crystal  space group  theory  remark  result  expt.
Ga2Zr5N3  R-3m  r2SCAN  -  D_calc 6.94 g/cm^3; E_compound − E_competing phases 66 meV/atom; cohesive energy 6.25 eV/atom; electronic density of states at the Fermi level N(EF) 0.33 per eV per atom  -
CdGa4Sb4Se  Pmn21  r2SCAN+rVV10  -  net spin moment 0.00 μB/atom  -
Co21Ge2B6  Fm-3m  r2SCAN  -  maximum atomic magnetic moment μ_max 2.09 μB; magnetization 1.03 T; absolute spin polarisation at the Fermi level 48 %; energy gain of the FM state over the most stable alternative spin configuration 26 meV per magnetic atom  saturation moment per atom = 0.406 μB (tau (Cr23C6 type), per Co atom, extrapolated to 0 K and infinite field)
EuGe3  P6_3/mmc  r2SCAN  -  formation energy from the elements -0.36 eV/atom  -
BaSr4O5  C2/m  r2SCAN+rVV10  -  net spin moment 0.00 μB/atom  -
LaMn4Si2  P4_2/mnm  r2SCAN  -  mean atomic volume 17.4 Å³ per atom  -
Li2CdGeS4  I-4  r2SCAN  -  net spin moment 0.00 μB/atom  -
Ni2Ta8O15 (1 0 1)  C2/c  r2SCAN  perhaps lowered by a distortion  surface formation energy 1.00 J m⁻²  -